tetragonal (P42/nmc) ZrO2 with Al on 12.5% of the cation sites and F on 6.25% of the anion sites (stress-free, one quasi-random Zr28Al4O60F4 cell) was studied in r²SCAN (remark: not checked against measurements; the tetragonal cell is distorted, and is tetragonal only on average), where its mean optical permittivity equals 4.71.
Ho-substituted m-phase Hf0.5Zr0.5O2 (P21/c) with a Ho cation fraction of 6.25% and a compensating O-vacancy fraction of 1.56% (zero stress, one Hf15Zr15Ho2O63 special quasirandom structure (SQS)) was studied in HSE (remark: not checked against measurements), where its mean optical permittivity equals 4.32.
polar orthorhombic (Pca21) ZrO2 with Sr on 6.25% of the cation sites and compensating vacancies on 3.12% of the O sites, with the dopants filling adjacent cation planes in turn, normal to the polar phase's c axis (stress-free, Zr30Sr2O62 cell) was studied in HSE (remark: not checked against measurements), where its mean optical permittivity equals 4.56.
Within r²SCAN, Y,Ti-codoped polar orthorhombic (Pca2_1) Hf0.5Zr0.5O2 with Y on 12.5% and Ti on 6.25% of the cation sites and compensating vacancies on 3.12% of the O sites (zero stress, one Hf13Zr13Y4Ti2O62 special quasirandom structure (SQS)) (remark: not checked against measurements) is found to have a mean optical permittivity of 4.81.
Within HSE, HfO2:(La,F) in the polar Pca2₁ phase, 3.12% cation-site La and 1.56% anion-site F (zero stress, one Hf31LaO63F special quasirandom structure (SQS)) (remark: not checked against measurements) is found to have a mean optical permittivity of 4.39.
Er-doped tetragonal (P42/nmc) ZrO2 with Er on 6.25% of cation sites and compensating vacancies on 1.56% of O sites (in-plane lattice fixed to the polar phase's (111) plane at -2% biaxial strain, most stable orientation of this phase, one Zr30Er2O63 special quasirandom structure) was studied in r²SCAN (remark: not checked against measurements; the tetragonal cell is distorted, and is tetragonal only on average), where its mean optical permittivity equals 4.98.
Hf0.5Zr0.5O2 in the tetragonal P42/nmc phase with 12.5% tin substitution on the cation sublattice (zero stress, one Hf14Zr14Sn4O64 special quasirandom structure (SQS)) was studied in GGA-PBEsol (remark: not checked against measurements), where its mean optical permittivity equals 5.29.
Within r2SCAN+rVV10, Te-substituted Pca2₁ HfO2, 6.25% of cation sites (zero stress, one Hf30Te2O64 special quasirandom structure (SQS)) (remark: not checked against measurements) is found to have a mean optical permittivity of 4.87.
tetragonal (P42/nmc) ZrO2 with Ga on 12.5% of the cation sites and compensating vacancies on 3.12% of the O sites (clamped to the polar phase's (001) plane at -2% biaxial strain, in its own lowest orientation, one quasi-random Zr28Ga4O62 cell) was studied in GGA-PBEsol (remark: not checked against measurements; the tetragonal cell is distorted, and is tetragonal only on average), where its mean optical permittivity equals 5.41.
Within HSE, polar orthorhombic (Pca21) ZrO2 with Ba on 3.12% of the cation sites and compensating vacancies on 1.56% of the O sites (stress-free, one quasi-random Zr31BaO63 cell) (remark: not checked against measurements) is found to have a mean optical permittivity of 4.65.
polar orthorhombic (Pca21) HfO2 with Pb on 9.38% of the cation sites and compensating vacancies on 4.69% of the O sites (stress-free, one quasi-random Hf29Pb3O61 cell) was studied in HSE (remark: not checked against measurements), where its mean optical permittivity equals 4.55.
Within r2SCAN+rVV10, HfO2 in the tetragonal P42/nmc phase (polar-phase (101) in-plane lattice, ε_∥ = +1%, this phase in its lowest-energy epitaxial orientation) (remark: not checked against measurements) is found to have a mean optical permittivity of 4.76.
Within HSE, monoclinic Hf0.5Zr0.5O2, space group P21/c, anion-doped with nitrogen (3.12% of anion sites) and containing 1.56% compensating oxygen vacancies (zero stress, one Hf16Zr16O61N2 special quasirandom structure (SQS)) (remark: not checked against measurements) is found to have a mean optical permittivity of 4.45.
Within r²SCAN, polar orthorhombic ZrO2 (space group Pca2_1) with 6.25% of the cations replaced by In and 6.25% by Ta (zero stress, one Zr28In2Ta2O64 special quasirandom structure (SQS)) (remark: not checked against measurements) is found to have a mean optical permittivity of 5.04.
Within r²SCAN, Y-doped tetragonal (P42/nmc) Hf0.5Zr0.5O2 with Y on 12.5% of cation sites and compensating vacancies on 3.12% of O sites (in-plane lattice fixed to the polar phase's (001) plane at +2% biaxial strain, most stable orientation of this phase, one Hf14Zr14Y4O62 special quasirandom structure) (remark: not checked against measurements; the tetragonal cell is distorted, and is tetragonal only on average) is found to have a mean optical permittivity of 4.66.
Within DFT-LDA, Ti-substituted Pca2₁ Hf0.5Zr0.5O2, 25% of cation sites (zero stress, one Hf12Zr12Ti8O64 special quasirandom structure (SQS)) (remark: not checked against measurements) is found to have a mean optical permittivity of 5.95.
Within r2SCAN+rVV10, P21/c-phase HfO2 with 12.5% Si on cation sites, the dopants filling adjacent cation planes in turn, with the plane normal along the polar phase's b axis (supercell of Hf28Si4O64, σ_ij = 0 for all components) (remark: not checked against measurements; the monoclinic phase is strongly distorted) is found to have a mean optical permittivity of 4.43.
Within DFT-LDA, Sc/Nb co-doped tetragonal ZrO2 (P42/nmc) with 6.25% Sc and 6.25% Nb on the cation sites (zero stress, one Zr28Sc2Nb2O64 special quasirandom structure (SQS)) (remark: not checked against measurements) is found to have a mean optical permittivity of 5.65.
Within r²SCAN, polar orthorhombic ZrO2 (space group Pca2_1) with 12.5% of the cations replaced by La and 12.5% by Ta (zero stress, one Zr24La4Ta4O64 special quasirandom structure (SQS)) (remark: not checked against measurements; the polar phase is strongly distorted) is found to have a mean optical permittivity of 4.93.
Within r2SCAN+rVV10, gadolinium and scandium co-doped monoclinic Hf0.5Zr0.5O2 (P21/c) on 3.12% and 3.12% of cation sites respectively, with 1.56% of O sites vacant for charge compensation (zero stress, one Hf15Zr15GdScO63 special quasirandom structure (SQS)) (remark: not checked against measurements) is found to have a mean optical permittivity of 4.69.
tetragonal (P42/nmc) Hf0.5Zr0.5O2 (clamped to the polar phase's (001) plane at -3% biaxial strain, in its own lowest orientation, one quasi-random Hf16Zr16O64 cell) was studied in r²SCAN (remark: not checked against measurements), where its mean optical permittivity equals 4.90.
monoclinic (P21/c) HfO2 with B on 6.25% of the cation sites and compensating vacancies on 1.56% of the O sites (stress-free, one quasi-random Hf30B2O63 cell) was studied in HSE (remark: not checked against measurements), where its mean optical permittivity equals 4.13.
polar orthorhombic ZrO2 (space group Pca2_1) with 3.12% of the cations replaced by Y and 3.12% by Ta (zero stress, one Zr30YTaO64 special quasirandom structure (SQS)) was studied in r²SCAN (remark: not checked against measurements), where its mean optical permittivity equals 5.03.
polar orthorhombic (Pca21) ZrO2 with Si on 6.25% of the cation sites, with the dopants filling adjacent cation planes in turn, normal to the polar phase's c axis (stress-free, Zr30Si2O64 cell) was studied in r2SCAN+rVV10 (remark: not checked against measurements), where its mean optical permittivity equals 4.93.
HfO2:(V,N) in the polar Pca2₁ phase, 6.25% cation-site V and 3.12% anion-site N (zero stress, one Hf30V2O62N2 special quasirandom structure (SQS)) was studied in r²SCAN (remark: not checked against measurements), where its mean optical permittivity equals 4.91.
Mn-doped tetragonal (P42/nmc) Hf0.5Zr0.5O2 with Mn on 3.12% of cation sites and compensating vacancies on 1.56% of O sites (zero stress, one Zr16Hf15MnO63 special quasirandom structure (SQS)) was studied in r²SCAN (remark: not checked against measurements), where its mean optical permittivity equals 4.89.
Within r2SCAN+rVV10, La,Ge-codoped polar orthorhombic (Pca2_1) Hf0.5Zr0.5O2 with La on 6.25% and Ge on 3.12% of the cation sites and compensating vacancies on 1.56% of the O sites (zero stress, one Zr15Hf14La2GeO63 special quasirandom structure (SQS)) (remark: not checked against measurements) is found to have a mean optical permittivity of 4.81.
Within GGA-PBEsol, monoclinic Hf0.5Zr0.5O2, space group P21/c, with Al on 6.25% and W on 3.12% of cation sites (zero stress, one Zr15Hf14Al2WO64 special quasirandom structure (SQS)) (remark: not checked against measurements) is found to have a mean optical permittivity of 5.14.
tetragonal (P42/nmc) HfO2 with Lu on 12.5% of the cation sites and Ta on 12.5% of the cation sites (stress-free, one quasi-random Hf24Lu4Ta4O64 cell) was studied in r²SCAN (remark: not checked against measurements; the tetragonal cell is distorted, and is tetragonal only on average), where its mean optical permittivity equals 4.74.
monoclinic HfO2, space group P21/c, with La on 3.12% and Nb on 3.12% of cation sites (zero stress, one Hf30LaNbO64 special quasirandom structure (SQS)) was studied in r²SCAN (remark: not checked against measurements), where its mean optical permittivity equals 4.61.
Bi-doped tetragonal (P42/nmc) ZrO2 with Bi on 6.25% of cation sites and compensating vacancies on 1.56% of O sites (zero stress, one Zr30Bi2O63 special quasirandom structure (SQS)) was studied in r2SCAN+rVV10 (remark: not checked against measurements), where its mean optical permittivity equals 5.20.
Within GGA-PBEsol, aluminum and gadolinium co-doped monoclinic ZrO2 (P21/c) on 3.12% and 3.12% of cation sites respectively, with 1.56% of O sites vacant for charge compensation (zero stress, one Zr30AlGdO63 special quasirandom structure (SQS)) (remark: not checked against measurements) is found to have a mean optical permittivity of 5.22.